DFT results

With DFT-PBEsol, we obtain for the (10-10) surface of UCoAl (space group No. 189) (11.2 Å thin film) (remark: doubtful) a total magnetic moment per atom of 0.42 μB/atom. Calculations on a (001) film of YFe4Sn6 (ca. 9 Å thick, in the ordered crystal's own setting) with AM05 yield a total magnetic moment per atom of 0.58 μB/atom. Calculations on the (110) surface of Y3Co2Zn (space group No. 123) (9.4 Å thin film) with DFT-r2SCAN yield a total magnetic moment per atom of 0.21 μB/atom. With DFT-r2SCAN, we obtain for FeCo3Ni8 (space group No. 162) a total magnetic moment per atom of 1.15 μB/atom. Calculations on the (010) surface of Fe2Pt2PdNi (space group No. 8) (7.6 Å thin film) with DFT-r2SCAN yield a total magnetic moment per atom of 1.45 μB/atom. Calculations on the (010) surface of La2NiTiO6 (space group P21/c) (8.3 Å film) with r2SCAN+rVV10 yield a total magnetic moment per atom of 0.20 μB/atom. Calculations on Ho2Fe6BC3 (space group P-6m2) with DFT-r2SCAN (remark: doubtful: it relaxed to a cell whose proportions differ from the given one's by over 8%) yield a total magnetic moment per atom of 1.20 μB/atom. Calculations on the (001) surface of NaCoF3 (space group Pnma) (10.7 Å film) with DFT-HSE06 (remark: not the ground state) yield a total magnetic moment per atom of 0.60 μB/atom. Calculations on Co3Si (space group No. 59) with DFT-r2SCAN yield a total magnetic moment per atom of 1.00 μB/atom. With HISS, we obtain for the (100) surface of Sr2CoTcO6 (space group No. 87) (5.5 Å thin film) (remark: not the ground state) a total magnetic moment per atom of 0.20 μB/atom. Calculations on the (001) surface of NpAs (space group Fm-3m) (11.4 Å film) with DFT-r2SCAN yield a total magnetic moment per atom of 1.99 μB/atom. With DFT-HSE06, we obtain for Fe6In2SnPb3 (space group Imm2) (remark: not the ground state) a total magnetic moment per atom of 1.42 μB/atom. With DFT-r2SCAN, we obtain for ZrVSe4 (space group No. 4) a total magnetic moment per atom of 0.17 μB/atom. Calculations on the (110) surface of Fe6PtPdNi2 (space group No. 99) (5.6 Å thin film) with HSEsol yield a total magnetic moment per atom of 2.15 μB/atom. Calculations on MgTm (space group Pm-3m) with HISS yield a total magnetic moment per atom of 0.73 μB/atom. With DFT-PBEsol, we obtain for the (0001) surface of MgMn2F6 (space group R-3) (10.1 Å film) a total magnetic moment per atom of 1.11 μB/atom.